## TaWCrC in P-3m1, No. 164, uniaxial strain ε = +1.2% along [0001]
optB88-vdW results
density of states within about 0.2 eV of the Fermi level: 0.860 states/eV per atom
energy relative to the unstrained cell: 2.078 meV/atom
uniaxial stress, positive in tension: 4.055 GPa

## Ga2PAs in P3m1, No. 156
GGA-PBE results
hole mass (harmonic mean over directions): 0.204 m_e